[PBE+D3(BJ)] TaSSe in P-6m2: near-Fermi-level density of states (DOS, window half-width ≈ 0.2 eV) = 0.785 states/eV per atom
[PBE] ordered Ti0.5Hf0.5 in #123: near-Fermi-level density of states (DOS, window half-width ≈ 0.2 eV) = 1.635 states/eV per atom, average Fermi velocity = 3.750 10⁵ m/s